Calculations on orthorhombic MnRhGe in Pnma with r2SCAN yield a transport spin polarisation P_t of 53 %, a minimum plasma energy ħω_p over all directions of 3.06 eV, an ω_p (maximum over directions) of 3.09 eV, an electron mean free path–resistivity product λρ_0 of 26.0 10⁻¹⁶ Ω m², a ρλ along the best axis of 25.0 10⁻¹⁶ Ω m² and a ρ_0λ along the worst transport axis of 27.7 10⁻¹⁶ Ω m².
With r2SCAN, we obtain for Mg3Ni20P6 in Fm-3m a ΔE_f of -0.48 eV per atom.